DFT results

With PBEsol, we obtain for Si: the Si(001) surface with 1 P and 2 H added, and 2 Si removed, structure 5aed02 an energy from the start of -0.61 eV.